formula; symmetry; method; net spin moment [μB/atom]
YNiAl; P-62m; r2SCAN meta-GGA; 0.0